Computed values

DFT-r2SCAN predicts that Sc5Sb4S (I4/m) has an Ep,mid/Ep,max of the three principal plasma energies of 0.97, a solar absorptance αs (flat surface) of 58 %, a light transmittance τv of a layer of thickness 10 nm under daylight illumination of 32 %, a plasmonic FOM (−Re ε/Im ε) at 633 nm of 0.00, a R(633 nm) of 41 % and an absolute reflectance anisotropy between polarizations at 633 nm of 1 points.
DFT-r2SCAN gives the (101) surface of GdSn (Cmcm) a γ_surf of 0.87 J m-2.
DFT-r2SCAN gives CdZn4O5 (I-4m2) a total magnetic moment per atom of 0.00 μB/atom.
Boltzmann equation in r²SCAN+U, with Fe's mass set to 300 predicts that MgFeCrO4 (Imma) (temperature: 300, mass of: Fe, mass: 300.0) has an average frequency-normalised phonon broadening at 300 K from Boltzmann transport in r2SCAN+U with a modified mass for one element of 1.07 %, an interband tunnelling share of the lattice thermal conductivity at 300 K (Boltzmann equation, r²SCAN+U, modified mass for one element) of 1.42 %, a 4ph share of the total scattering rate of heat-carrying phonons at 300 K (r2SCAN+U phonon BTE, mass substitution on one element) of 4.1 % and a κ-weighted median phonon MFP at 300 K with mass substitution on one element (Boltzmann transport, r2SCAN with Hubbard U) of 252.9 nm.